compound; space group; functional; remark; conduction-band effective mass [m0]
monoclinic BiInS3; C2/m, no. 12; HSE06+D3(BJ); -; 0.35
Gd5ScTeO12; P1; PBEsol; -; 1.18
trigonal HgS2TeZn2; P3m1, no. 156; r2SCAN; doubtful: the gap is so narrow that the bands may be inverted; 0.08
tetragonal AsLuO8PY; I-4m2, no. 119; TASK; -; 0.70